Relaxed structures from a DFT study of these cases:
- B on Si's site with added H near the interface of Si3N4 on Si(001)
- B on Si's site near the interface of Si3N4 on Si(001)

They can include metastable forms and reference structures, such as a clean host or a free molecule. Learned potentials proposed many of the starting structures, and made any amorphous part.

A periodic cell (BH19N72Si162, charge -2), relaxed in r2SCAN:
254
Lattice="11.5491 0 0 0 11.5491 0 0.5542 0.4135 28.1478" pbc="T T T"
N 6.858 3.522 0.025
Si 6.575 8.942 0.038
N 11.4 5.02 0.078
N 6.579 10.63 0.133
H 0.085 5.994 0.232
N 4.036 3.929 0.457
N 4.171 0.235 0.575
Si 9.72 0.444 0.81
Si 9.926 4.546 0.971
Si 9.72 8.451 0.981
Si 2.476 3.463 1.134
Si 5.637 3.794 1.207
Si 2.563 11.523 1.237
Si 2.824 7.725 1.32
Si 5.659 11.411 1.409
Si 5.22 7.832 1.541
Si 9.974 2.363 2.216
Si 2.128 5.666 2.336
Si 9.771 6.375 2.375
Si 5.887 5.805 2.503
Si 9.629 10.194 2.489
Si 5.999 1.916 2.573
Si 2.175 9.638 2.571
Si 2.274 1.811 2.697
Si 5.72 9.675 2.928
Si 8.042 2.163 3.721
Si 0.19 6.056 3.696
Si 0.21 2.15 3.783
Si 7.875 6.045 3.77
Si 0.108 9.883 3.76
Si 3.969 5.773 3.883
Si 4.151 1.933 4.049
Si 7.826 9.844 3.956
Si 3.846 9.732 4.219
Si 0.195 4.11 5.105
Si 7.937 4.077 5.116
Si 0.178 7.927 5.138
Si 0.177 0.225 5.184
Si 7.9 0.271 5.22
Si 7.859 7.882 5.242
Si 4.054 3.93 5.297
Si 3.959 7.7 5.32
Si 4.01 0.124 5.484
Si 9.841 4.062 6.51
Si 9.821 7.864 6.548
Si 9.822 0.184 6.586
Si 2.072 4.034 6.563
Si 6.027 4.032 6.557
Si 2.03 7.848 6.615
Si 5.941 7.839 6.603
Si 2.021 0.205 6.682
Si 6.017 0.189 6.673
Si 9.828 2.152 7.905
Si 9.832 5.953 7.928
Si 9.822 9.78 7.939
Si 5.984 2.144 7.971
Si 2.05 2.154 7.983
Si 2.067 5.934 7.963
Si 5.983 5.929 7.958
Si 2.079 9.774 7.972
Si 5.983 9.766 7.968
Si 7.923 2.146 9.296
Si 4.02 2.152 9.291
Si 11.698 2.151 9.345
Si 7.911 5.947 9.302
Si 11.724 5.937 9.341
Si 4.026 5.959 9.287
Si 4.032 9.787 9.302
Si 7.903 9.763 9.323
Si 11.727 9.758 9.347
Si 4.029 0.192 10.604
Si 7.908 0.198 10.606
Si 11.732 0.183 10.633
Si 4.022 4.066 10.675
Si 7.907 4.052 10.693
Si 11.733 4.058 10.741
Si 7.891 7.84 10.7
Si 11.74 7.833 10.74
Si 4.034 7.858 10.689
Si 5.968 0.238 11.928
Si 2.116 0.211 11.972
Si 5.952 4.075 12.022
Si 9.816 11.683 11.978
Si 9.811 4.038 12.086
Si 2.135 4.069 12.089
Si 9.795 7.806 12.082
Si 2.137 7.858 12.109
Si 5.957 7.87 12.065
Si 9.861 2.046 13.321
Si 5.899 2.139 13.328
Si 5.978 9.888 13.286
Si 2.195 2.109 13.375
Si 9.802 9.766 13.356
Si 2.108 9.865 13.351
Si 5.938 5.942 13.476
Si 9.782 5.918 13.526
Si 2.158 5.941 13.556
Si 7.876 1.997 14.543
Si 4.071 10.136 14.61
Si 11.804 1.992 14.661
Si 7.871 9.776 14.691
Si 11.714 9.785 14.705
Si 4.059 2.152 14.838
Si 7.821 5.856 14.9
Si 11.727 5.914 14.877
Si 4.105 6.001 14.99
Si 4.144 8.244 15.899
Si 7.853 11.734 15.997
Si 7.88 3.74 16.064
Si 11.709 3.85 16.061
Si 7.774 7.882 16.133
Si 11.693 11.685 16.093
Si 11.816 7.903 16.156
Si 3.826 0.298 16.251
Si 4.076 3.991 16.422
H 9.661 9.74 17.148
Si 9.803 3.137 17.277
Si 9.755 8.246 17.302
Si 2.325 8.544 17.277
Si 5.934 11.719 17.331
Si 9.717 0.649 17.351
Si 5.887 8.543 17.436
Si 6.157 3.25 17.627
Si 1.948 3.743 17.561
B 1.362 11.322 17.668
H 2.119 2.34 18.005
N 1.902 10.014 18.075
N 6.033 10.145 18.142
N 6.224 1.578 18.432
N 2.77 7.395 18.514
N 5.649 7.379 18.71
N 9.767 4.012 18.848
H 6.385 6.683 18.789
H 6.789 10.113 18.841
N 0.924 0.411 18.876
H 11.625 7.313 18.916
N 6.63 4.341 18.959
N 1.298 4.63 18.982
Si 4.175 6.85 19.387
N 3.991 5.12 19.468
Si 9.831 11.079 19.536
Si 1.39 7.468 19.562
Si 9.783 8.638 19.623
N 11.041 9.816 19.601
Si 8.209 4.056 19.672
Si 11.311 4.188 19.712
Si 1.185 10.305 19.739
N 8.6 9.936 20.066
Si 6.382 1.684 20.191
Si 5.34 4.3 20.194
Si 0.442 1.08 20.341
Si 2.421 5.003 20.29
N 1.759 8.876 20.506
N 7.793 2.611 20.623
N 11.907 2.777 20.556
N 10.338 0.637 20.702
N 5.082 2.702 20.715
H 9.716 1.405 20.923
N 1.739 6.46 20.861
N 9.265 7.694 21.013
H 3.915 10.25 20.973
N 8.389 5.025 21.101
H 6.052 8.619 21.121
N 10.971 5.018 21.24
N 4.175 7.208 21.183
N 1.395 11.448 21.224
N 5.981 0.545 21.497
Si 2.617 7.854 21.53
H 6.501 5.785 21.602
Si 8.296 9.146 21.593
N 5.762 5.096 21.677
Si 9.613 6.103 21.681
N 3.041 4.411 21.816
N 6.573 9.17 21.804
Si 11.233 3.438 21.986
Si 8.265 3.576 22.003
N 3.97 10.403 21.982
Si 4.884 1.777 22.16
Si 4.268 5.735 22.198
Si 5.688 10.564 22.31
N 3.189 1.572 22.417
N 9.759 2.799 22.408
H 11.587 8.771 22.446
Si 2.623 11.464 22.388
Si 2.506 3.106 22.817
H 11.076 11.461 22.83
N 11.324 7.998 23.049
N 2.438 8.13 23.143
N 0.814 3.013 23.172
N 8.951 9.51 23.227
N 9.327 6.381 23.431
N 7.963 3.795 23.73
N 5.455 2.025 23.822
Si 9.829 8.07 23.816
N 10.914 11.47 23.842
N 8.231 0.929 23.866
Si 9.093 2.411 23.915
N 4.22 5.952 23.915
Si 1.123 7.451 23.916
N 2.177 10.849 24.001
N 6.059 10.819 24.024
N 1.368 5.805 24.068
Si 9.239 11.055 24.165
H 4.462 7.914 24.273
N 3.069 3.53 24.37
H 0.586 5.284 24.445
Si 2.695 9.238 24.4
Si 6.597 0.876 24.451
Si 8.4 5.311 24.478
Si 2.823 5.207 24.73
Si 11.986 2.738 24.807
N 4.324 8.791 24.767
Si 0.798 11.518 24.833
N 7.053 6.292 24.888
Si 5.5 5.631 25.007
N 10.28 2.502 25.07
Si 4.459 2.789 25.052
Si 5.577 9.765 25.305
N 1.409 8.403 25.362
N 1.267 1.489 25.557
N 10.105 8.379 25.558
N 5.235 4.129 25.781
N 11.955 4.087 25.87
N 8.81 10.822 25.854
N 9.119 4.869 26.019
N 6.59 1.012 26.201
Si 10.324 3.716 26.24
N 11.865 10.697 26.199
N 3.922 1.727 26.311
N 6.998 8.826 26.296
Si 11.667 9.012 26.284
Si 6.777 7.061 26.444
Si 8.833 9.212 26.351
N 2.815 5.337 26.478
N 5.205 6.504 26.573
N 4.783 10.575 26.552
Si 2.301 1.714 26.937
Si 5.045 0.642 26.998
H 4.059 10.041 27.014
Si 8.017 11.927 27.028
Si 1.416 4.573 27.135
Si 4.442 5.053 27.058
H 10.302 3.256 27.629
Si 8.587 5.07 27.679
N 7.797 6.571 27.695
N 9.056 1.316 27.898
N 2.052 3.183 27.932
Si 12.009 11.051 27.863
H 3.001 8.323 28.037
N 2.046 11.88 28.003
H 7.747 2.967 28.113
H 8.397 7.301 28.068
N 8.857 8.988 28.066
N 11.624 9.211 28.063

A periodic cell (BH19N72Si162, charge -1, net moment 1 μB), relaxed in r2SCAN:
254
Lattice="11.5491 0 0 0 11.5491 0 0.5542 0.4135 28.1478" pbc="T T T"
N 6.857 3.523 0.025
Si 6.576 8.945 0.041
N 11.4 5.022 0.08
N 6.579 10.633 0.135
H 0.084 5.996 0.233
N 4.035 3.932 0.458
N 4.17 0.236 0.577
Si 9.721 0.446 0.808
Si 9.927 4.546 0.972
Si 9.721 8.452 0.982
Si 2.475 3.463 1.135
Si 5.636 3.795 1.208
Si 2.562 11.524 1.237
Si 2.824 7.726 1.317
Si 5.658 11.412 1.411
Si 5.219 7.833 1.541
Si 9.975 2.364 2.215
Si 2.128 5.667 2.332
Si 9.771 6.377 2.374
Si 5.887 5.806 2.501
Si 9.63 10.196 2.487
Si 5.999 1.917 2.572
Si 2.174 9.637 2.568
Si 2.274 1.811 2.698
Si 5.72 9.675 2.927
Si 8.043 2.163 3.717
Si 0.191 6.056 3.693
Si 0.21 2.149 3.781
Si 7.875 6.045 3.766
Si 0.108 9.883 3.757
Si 3.969 5.773 3.879
Si 4.152 1.933 4.046
Si 7.826 9.844 3.953
Si 3.845 9.732 4.216
Si 0.195 4.11 5.099
Si 7.937 4.077 5.11
Si 0.178 7.927 5.133
Si 0.177 0.224 5.18
Si 7.901 0.271 5.215
Si 7.86 7.882 5.237
Si 4.054 3.929 5.292
Si 3.958 7.699 5.315
Si 4.01 0.124 5.481
Si 6.028 4.031 6.549
Si 9.841 4.06 6.502
Si 9.82 7.862 6.542
Si 9.822 0.183 6.58
Si 2.072 4.033 6.555
Si 2.03 7.848 6.608
Si 5.941 7.838 6.596
Si 2.021 0.205 6.677
Si 6.019 0.189 6.667
Si 9.828 2.151 7.897
Si 5.983 5.928 7.949
Si 9.831 5.948 7.918
Si 9.822 9.78 7.932
Si 5.985 2.145 7.963
Si 2.049 2.154 7.975
Si 2.067 5.932 7.953
Si 2.078 9.773 7.964
Si 5.984 9.765 7.96
Si 7.923 2.146 9.288
Si 4.02 2.154 9.28
Si 11.698 2.152 9.336
Si 7.91 5.942 9.291
Si 11.722 5.934 9.328
Si 4.025 5.957 9.275
Si 4.032 9.784 9.291
Si 7.903 9.761 9.315
Si 11.727 9.757 9.339
Si 4.03 0.19 10.588
Si 7.909 0.198 10.596
Si 11.729 0.184 10.621
Si 4.02 4.067 10.664
Si 7.907 4.05 10.687
Si 11.729 4.059 10.73
Si 7.901 7.833 10.684
Si 11.738 7.828 10.726
Si 4.036 7.855 10.676
Si 5.965 0.235 11.914
Si 2.118 0.212 11.954
Si 5.947 4.076 12.012
Si 5.966 7.848 12.041
Si 9.815 11.685 11.969
Si 9.811 4.045 12.079
Si 2.131 4.08 12.075
Si 2.134 7.845 12.089
Si 9.798 7.802 12.074
Si 6.019 9.869 13.247
Si 2.171 2.115 13.35
Si 5.904 2.133 13.315
Si 9.851 2.051 13.306
Si 9.805 9.766 13.342
Si 2.084 9.857 13.316
Si 5.944 5.936 13.474
Si 9.788 5.921 13.526
Si 2.158 5.943 13.554
Si 7.873 2.004 14.541
Si 4.082 10.028 14.523
Si 11.79 2.016 14.647
Si 7.882 9.76 14.685
Si 11.712 9.785 14.697
Si 4.036 2.227 14.803
Si 7.828 5.852 14.896
Si 11.734 5.927 14.882
Si 4.108 5.995 14.986
Si 4.155 8.224 15.918
Si 4.093 0.262 16.046
Si 7.891 11.728 15.973
Si 7.888 3.741 16.066
Si 11.711 3.862 16.063
Si 7.789 7.872 16.132
Si 11.691 11.7 16.058
Si 11.821 7.921 16.161
Si 4.081 4.009 16.446
H 9.654 9.744 17.152
Si 9.81 3.144 17.282
Si 9.762 8.251 17.309
Si 2.328 8.571 17.279
Si 9.736 0.655 17.362
Si 5.914 8.532 17.444
Si 6.027 11.703 17.385
Si 6.174 3.254 17.633
Si 1.95 3.74 17.563
B 1.271 11.318 17.697
H 2.133 2.324 17.971
N 1.925 10.072 18.065
N 6.074 10.132 18.167
N 6.246 1.572 18.444
N 2.777 7.413 18.506
N 5.655 7.37 18.708
N 9.769 4.013 18.85
H 6.391 6.676 18.803
N 0.836 0.419 18.874
H 11.633 7.307 18.904
H 6.809 10.078 18.889
N 6.634 4.339 18.962
N 1.304 4.614 18.986
Si 4.177 6.852 19.389
N 3.993 5.121 19.459
Si 1.393 7.465 19.556
Si 9.781 8.633 19.631
N 11.046 9.808 19.598
Si 9.835 11.073 19.551
Si 8.214 4.058 19.682
Si 11.311 4.186 19.72
Si 1.183 10.311 19.761
N 8.602 9.933 20.068
Si 6.391 1.685 20.213
Si 5.339 4.3 20.198
Si 2.427 5 20.292
Si 0.419 1.083 20.361
N 1.765 8.876 20.494
N 7.799 2.613 20.63
N 11.899 2.775 20.563
N 10.329 0.619 20.734
N 5.083 2.7 20.712
N 1.744 6.46 20.852
H 9.704 1.375 20.988
N 9.262 7.691 21.013
H 3.928 10.265 20.968
N 8.393 5.026 21.106
H 6.044 8.606 21.141
N 10.975 5.02 21.243
N 4.177 7.209 21.18
N 1.42 11.456 21.198
N 5.984 0.545 21.503
Si 2.619 7.856 21.529
H 6.506 5.783 21.605
Si 8.296 9.143 21.602
N 5.762 5.099 21.675
Si 9.617 6.105 21.69
N 3.046 4.411 21.814
N 6.574 9.171 21.806
Si 11.233 3.442 21.997
Si 8.268 3.579 22.014
N 3.974 10.404 21.979
Si 4.884 1.779 22.167
Si 4.271 5.737 22.203
Si 5.69 10.562 22.32
N 3.188 1.574 22.416
N 9.76 2.799 22.414
Si 2.632 11.465 22.391
H 11.585 8.787 22.47
Si 2.508 3.109 22.823
H 11.066 11.464 22.832
N 11.321 7.993 23.045
N 2.434 8.133 23.138
N 0.816 3.013 23.175
N 8.954 9.51 23.228
N 9.329 6.381 23.435
N 7.964 3.796 23.735
N 5.456 2.027 23.824
Si 9.831 8.07 23.824
N 10.913 11.47 23.844
N 8.231 0.931 23.867
Si 9.093 2.412 23.924
N 4.222 5.955 23.916
Si 1.122 7.45 23.916
N 2.173 10.849 23.993
N 6.06 10.82 24.029
N 1.37 5.803 24.065
Si 9.238 11.057 24.171
H 4.461 7.914 24.275
N 3.073 3.534 24.37
Si 2.693 9.238 24.4
Si 6.598 0.877 24.456
H 0.591 5.287 24.46
Si 8.4 5.313 24.486
Si 2.825 5.21 24.733
Si 11.987 2.74 24.812
N 4.324 8.795 24.762
Si 0.798 11.52 24.835
N 7.054 6.296 24.889
Si 5.502 5.635 25.011
N 10.282 2.503 25.075
Si 4.461 2.792 25.057
Si 5.577 9.765 25.311
N 1.408 8.404 25.358
N 1.271 1.49 25.556
N 10.105 8.381 25.56
N 5.236 4.133 25.783
N 11.957 4.091 25.87
N 8.81 10.824 25.856
N 9.12 4.87 26.023
N 6.59 1.014 26.203
Si 10.326 3.719 26.246
N 11.869 10.697 26.199
N 3.923 1.729 26.312
N 6.997 8.829 26.297
Si 11.668 9.013 26.286
Si 6.778 7.065 26.448
Si 8.832 9.214 26.354
N 2.816 5.341 26.48
N 5.204 6.508 26.574
N 4.779 10.578 26.552
Si 2.303 1.716 26.939
Si 5.045 0.643 27.001
H 4.06 10.043 27.019
Si 8.017 11.93 27.032
Si 1.417 4.575 27.138
Si 4.442 5.057 27.061
H 10.31 3.259 27.634
Si 8.586 5.071 27.683
N 7.797 6.573 27.698
N 9.057 1.32 27.897
N 2.053 3.185 27.932
Si 12.01 11.053 27.864
H 3 8.325 28.034
N 2.046 11.881 28.003
H 7.745 2.968 28.113
H 8.398 7.303 28.071
N 8.857 8.99 28.068
N 11.624 9.212 28.063

A periodic cell (BH19N72Si162), relaxed in r2SCAN:
254
Lattice="11.5491 0 0 0 11.5491 0 0.5542 0.4135 28.1478" pbc="T T T"
N 6.855 3.523 0.026
Si 6.577 8.945 0.043
N 11.401 5.022 0.082
N 6.58 10.634 0.137
H 0.078 6 0.226
N 4.034 3.934 0.46
N 4.17 0.236 0.579
Si 9.722 0.448 0.806
Si 9.928 4.545 0.972
Si 9.723 8.453 0.982
Si 2.475 3.463 1.135
Si 5.635 3.795 1.208
Si 2.562 11.524 1.238
Si 2.822 7.725 1.315
Si 5.658 11.413 1.412
Si 5.217 7.833 1.54
Si 9.975 2.364 2.214
Si 2.125 5.667 2.331
Si 9.77 6.377 2.373
Si 5.885 5.806 2.5
Si 9.629 10.197 2.486
Si 5.998 1.917 2.572
Si 2.171 9.635 2.568
Si 2.272 1.811 2.698
Si 5.718 9.674 2.927
Si 8.042 2.163 3.715
Si 0.188 6.056 3.691
Si 0.208 2.149 3.779
Si 7.874 6.045 3.763
Si 0.104 9.882 3.756
Si 3.966 5.772 3.876
Si 4.15 1.932 4.045
Si 7.825 9.843 3.951
Si 3.842 9.731 4.214
Si 0.191 4.11 5.098
Si 7.934 4.077 5.106
Si 0.173 7.926 5.131
Si 0.174 0.224 5.177
Si 7.898 0.27 5.211
Si 7.857 7.88 5.234
Si 4.051 3.928 5.288
Si 3.955 7.697 5.311
Si 4.007 0.123 5.478
Si 6.024 4.03 6.544
Si 9.836 4.059 6.499
Si 9.816 7.86 6.541
Si 9.819 0.183 6.577
Si 2.069 4.032 6.551
Si 2.026 7.848 6.603
Si 5.937 7.837 6.59
Si 2.017 0.204 6.672
Si 6.016 0.188 6.662
Si 9.824 2.15 7.894
Si 2.062 5.932 7.946
Si 5.977 5.926 7.944
Si 9.826 5.945 7.919
Si 9.819 9.779 7.927
Si 5.981 2.144 7.957
Si 2.045 2.153 7.968
Si 2.074 9.773 7.958
Si 5.98 9.763 7.953
Si 7.917 2.146 9.284
Si 4.016 2.154 9.271
Si 11.694 2.154 9.33
Si 7.901 5.938 9.289
Si 11.72 5.933 9.324
Si 4.019 5.956 9.267
Si 4.028 9.78 9.282
Si 7.899 9.757 9.307
Si 11.723 9.756 9.334
Si 4.024 0.188 10.574
Si 7.908 0.195 10.587
Si 11.723 0.185 10.613
Si 7.9 4.044 10.688
Si 4.01 4.065 10.655
Si 11.726 4.059 10.724
Si 7.9 7.832 10.678
Si 11.735 7.828 10.721
Si 4.03 7.852 10.668
Si 2.116 0.212 11.94
Si 5.956 0.228 11.901
Si 5.931 4.077 12.006
Si 5.961 7.832 12.03
Si 9.809 11.686 11.963
Si 2.127 4.084 12.07
Si 9.807 4.052 12.073
Si 2.132 7.838 12.085
Si 9.795 7.797 12.069
Si 6.045 9.858 13.224
Si 2.157 2.112 13.335
Si 5.908 2.121 13.301
Si 9.85 2.057 13.291
Si 9.808 9.765 13.328
Si 2.07 9.859 13.298
Si 5.944 5.93 13.474
Si 9.791 5.922 13.527
Si 2.156 5.943 13.557
Si 7.872 2.014 14.533
Si 4.084 9.983 14.491
Si 11.78 2.024 14.641
Si 7.885 9.74 14.68
Si 11.708 9.78 14.694
Si 4.017 2.272 14.802
Si 7.83 5.847 14.892
Si 11.736 5.929 14.889
Si 4.11 5.995 14.984
Si 4.274 0.263 15.921
Si 4.165 8.216 15.93
Si 7.901 11.723 15.933
Si 11.677 11.701 16.035
Si 7.891 3.741 16.067
Si 11.716 3.862 16.068
Si 7.801 7.86 16.133
Si 11.823 7.927 16.166
Si 4.086 4.028 16.472
H 9.642 9.746 17.148
Si 9.813 3.15 17.288
Si 9.766 8.255 17.315
Si 2.333 8.581 17.278
Si 9.732 0.662 17.381
Si 5.934 8.523 17.449
Si 6.06 11.697 17.437
Si 6.186 3.26 17.639
Si 1.952 3.741 17.571
B 1.255 11.329 17.693
H 2.159 2.321 17.966
N 1.947 10.102 18.048
N 6.114 10.125 18.177
N 6.268 1.568 18.453
N 2.784 7.418 18.498
N 5.661 7.368 18.709
N 9.771 4.017 18.85
H 6.405 6.687 18.833
N 0.799 0.433 18.853
H 11.639 7.303 18.893
H 6.83 10.062 18.92
N 6.639 4.338 18.965
N 1.307 4.611 18.986
Si 4.181 6.852 19.392
N 3.996 5.12 19.452
Si 1.398 7.462 19.55
Si 9.783 8.631 19.637
N 11.053 9.806 19.584
Si 9.838 11.07 19.565
Si 8.219 4.06 19.691
Si 11.313 4.189 19.725
Si 1.188 10.315 19.761
N 8.607 9.933 20.074
Si 6.402 1.686 20.233
Si 5.339 4.3 20.202
Si 2.432 4.999 20.294
Si 0.42 1.089 20.358
N 1.772 8.877 20.478
N 7.807 2.616 20.634
N 11.9 2.776 20.562
N 10.338 0.615 20.742
N 5.088 2.697 20.71
N 1.749 6.461 20.846
H 9.714 1.363 21.025
N 9.263 7.689 21.012
H 3.941 10.278 20.96
N 8.398 5.028 21.11
N 10.979 5.022 21.244
N 4.18 7.211 21.175
H 6.036 8.588 21.165
N 1.443 11.464 21.167
N 5.989 0.544 21.508
Si 2.623 7.861 21.525
H 6.514 5.78 21.608
Si 8.297 9.139 21.612
N 5.763 5.103 21.672
Si 9.622 6.106 21.698
N 3.053 4.411 21.811
N 6.576 9.169 21.807
Si 11.236 3.443 22.001
Si 8.275 3.581 22.022
N 3.979 10.405 21.973
Si 4.886 1.779 22.173
Si 4.274 5.74 22.208
Si 5.694 10.56 22.328
N 3.19 1.575 22.412
N 9.765 2.795 22.415
Si 2.639 11.466 22.387
H 11.583 8.798 22.487
Si 2.512 3.11 22.826
H 11.061 11.469 22.832
N 11.32 7.988 23.04
N 2.432 8.136 23.131
N 0.82 3.012 23.174
N 8.957 9.509 23.229
N 9.332 6.381 23.438
N 7.968 3.796 23.737
N 5.459 2.028 23.825
Si 9.834 8.068 23.831
N 10.913 11.472 23.843
N 8.233 0.931 23.867
Si 9.097 2.41 23.929
N 4.225 5.959 23.917
Si 1.124 7.448 23.913
N 2.169 10.849 23.981
N 6.062 10.82 24.032
N 1.374 5.802 24.06
Si 9.24 11.057 24.176
H 4.46 7.913 24.278
N 3.078 3.536 24.37
Si 2.693 9.24 24.397
Si 6.6 0.877 24.46
H 0.597 5.289 24.463
Si 8.403 5.313 24.492
Si 2.827 5.212 24.736
Si 11.991 2.742 24.814
N 4.324 8.798 24.757
Si 0.8 11.523 24.834
N 7.057 6.297 24.891
Si 5.504 5.638 25.014
N 10.287 2.504 25.077
Si 4.464 2.794 25.061
Si 5.577 9.764 25.315
N 1.409 8.405 25.352
N 1.276 1.491 25.554
N 10.108 8.382 25.562
N 5.238 4.136 25.784
N 11.96 4.095 25.868
N 8.812 10.825 25.858
N 9.123 4.869 26.026
N 6.591 1.015 26.205
Si 10.33 3.72 26.249
N 11.874 10.697 26.197
N 3.925 1.73 26.313
N 6.997 8.83 26.299
Si 11.671 9.013 26.286
Si 8.833 9.214 26.358
N 2.817 5.343 26.48
Si 6.78 7.066 26.451
N 5.205 6.511 26.574
N 4.778 10.578 26.553
Si 2.305 1.716 26.941
Si 5.045 0.643 27.003
H 4.059 10.044 27.022
Si 8.018 11.931 27.034
Si 1.418 4.577 27.139
Si 4.443 5.06 27.063
H 10.32 3.26 27.637
Si 8.585 5.071 27.686
N 7.798 6.573 27.701
N 9.058 1.323 27.896
N 2.053 3.186 27.932
Si 12.012 11.054 27.863
H 2.998 8.324 28.033
N 2.047 11.882 28.003
H 7.744 2.968 28.113
H 8.399 7.303 28.075
N 8.858 8.99 28.07
N 11.626 9.213 28.063
